{"compound": "Sc3NiZn2", "space_group": "C2/m, #12", "system": "point defect Pt(Ni), 1 in 4", "method": "DFT-PBEsol", "D(E) averaged from about 0.4 eV below to about 0.4 eV above EF [states/eV per atom]": 0.741}
{"compound": "ZrIn6", "space_group": "Fm-3m, #225", "system": "point defect Mg(In), 1 in 24", "method": "r2SCAN+SOC", "D(E) averaged from about 0.4 eV below to about 0.4 eV above EF [states/eV per atom]": 0.492}
{"compound": "W2Ni5Pt", "space_group": "Fmmm, #69", "system": "close pair", "method": "DFT-PBEsol", "D(E) averaged from about 0.4 eV below to about 0.4 eV above EF [states/eV per atom]": 0.409, "pair binding energy (negative = bound) [eV]": 0.282}
{"compound": "Sc2Pt4AlGe", "space_group": "Amm2", "system": "Ni substituting for Pt (next to 1 Al, 2 Ge, 4 Pt and 4 Sc), 1 in 12", "method": "DFT-r2SCAN", "D(E) averaged from about 0.4 eV below to about 0.4 eV above EF [states/eV per atom]": 0.310}
{"compound": "CaCu2O3", "space_group": "Pmmn, #59", "system": "point defect In(Ca), 1 in 8", "method": "DFT-r2SCAN", "D(E) averaged from about 0.4 eV below to about 0.4 eV above EF [states/eV per atom]": 0.313}
{"compound": "La5Ru2Au", "space_group": "Fmmm, #69", "system": "point defect V(Ru)[0], 32-atom cell", "method": "r2SCAN+SOC", "D(E) averaged from about 0.4 eV below to about 0.4 eV above EF [states/eV per atom]": 0.955}
{"compound": "A15 V3Sn", "system": "point defect Ti(Sn), 12.5% Ti", "method": "DFT (LDA)", "D(E) averaged from about 0.4 eV below to about 0.4 eV above EF [states/eV per atom]": 1.272}
{"compound": "La2Pd3InSi4", "space_group": "P-4m2, #115", "system": "point defect Pd(La)[0], 30-atom cell", "method": "DFT-r2SCAN", "D(E) averaged from about 0.4 eV below to about 0.4 eV above EF [states/eV per atom]": 0.354}